Task: estimate the rev-vdW-DF2 result for Cu3GeO4 (Cm, #8).
Answer: density of states within about 0.2 eV of the Fermi level 0.527 states/eV per atom